- orthorhombic BaSi$_{6}$N$_{8}$ in Imm2, no. 44: r²SCAN, Reuss's bound at 300 K Reuss bulk modulus at 300 K by r2SCAN 166.2 GPa
- orthorhombic intermetallic SmCuIn$_{2}$ in Cmcm, no. 63: r²SCAN, Reuss's bound at 300 K Reuss bulk modulus at 300 K by r2SCAN 69.6 GPa
- cubic Sc$_{3}$CBi in Pm$\bar{3}$m, no. 221: r²SCAN, Reuss's bound at 300 K Reuss bulk modulus at 300 K by r2SCAN 95.1 GPa
- orthorhombic manganese vanadium oxide Mn$_{2}$VO$_{5}$ in Pnma, no. 62: r²SCAN, Reuss's bound at 300 K Reuss bulk modulus at 300 K by r2SCAN 116.8 GPa
- orthorhombic scandium hafnium nitride ScHf$_{2}$N$_{3}$ in Immm, no. 71: r²SCAN, Reuss's bound at 300 K Reuss bulk modulus at 300 K by r2SCAN 250.2 GPa
- EuGaSn in P63/mmc: r²SCAN, Reuss's bound at 300 K Reuss bulk modulus at 300 K by r2SCAN 42.2 GPa
- Y2CdN in Cmcm: r²SCAN, Reuss's bound at 300 K Reuss bulk modulus at 300 K by r2SCAN 81.7 GPa
- orthorhombic hafnium zirconium carbide HfZr$_{2}$C$_{3}$ in Immm, no. 71: r²SCAN, Reuss's bound at 300 K Reuss bulk modulus at 300 K by r2SCAN 228.5 GPa
- HfTiN in I41md: r²SCAN, Reuss's bound at 300 K Reuss bulk modulus at 300 K by r2SCAN 179.6 GPa
- tetragonal Th$_{2}$N$_{2}$Te in I4/mmm, no. 139: r²SCAN, Reuss's bound at 300 K Reuss bulk modulus at 300 K by r2SCAN 78.0 GPa
- orthorhombic scandium mercury nitride Sc$_{2}$HgN in Cmcm, no. 63: r²SCAN, Reuss's bound at 300 K Reuss bulk modulus at 300 K by r2SCAN 108.7 GPa
- hexagonal intermetallic Sc$_{2}$Cu$_{17}$ in P6$_{3}$/mmc, no. 194: r²SCAN, Reuss's bound at 300 K Reuss bulk modulus at 300 K by r2SCAN 131.5 GPa
- tetragonal intermetallic V$_{8}$Ni in I4/mmm, no. 139: r²SCAN, Reuss's bound at 300 K Reuss bulk modulus at 300 K by r2SCAN 193.8 GPa
- hexagonal Ca$_{3}$SbBO$_{3}$ in P6$_{3}$/mmc, no. 194: r²SCAN, Reuss's bound at 300 K Reuss bulk modulus at 300 K by r2SCAN 62.0 GPa
- Ca2Hf7O16 in R-3: r²SCAN, Reuss's bound at 300 K Reuss bulk modulus at 300 K by r2SCAN 188.2 GPa
- tetragonal silver aluminum telluride AgAlTe$_{2}$ in I$\bar{4}$2d, no. 122: r²SCAN+rVV10, Reuss's bound at 300 K Reuss bulk modulus at 300 K by r2SCAN 48.4 GPa